Simulation summary

Co on the Zr site in m-O2Zr (charge 0, spin 5/2, about C1 symmetry, nucleus: Zr with 7 O at 2.05 to 2.26 Å, 3.8 Å from the atom with the most spin) was studied in r²SCAN on HSE06 geometries (remark: not checked against measurements), where its quadrupole interaction constant eQV_zz/h for zirconium-91 equals -29.0 MHz.